DFT-PBE gives a (001) thin film of Pt<sub>2</sub>Ni<sub>3</sub>Cu (approximately 12 Å in thickness, {101}-oriented with respect to the parent tetragonal axes) (remark: doubtful) a work function of 5.28 eV.